First-principles data

C1 P1 Zr2 (space group P63/mmc) by DFT (r2SCAN) => dip position in the reflection spectrum 560 nm, reflectance R(λ_dip) 40 %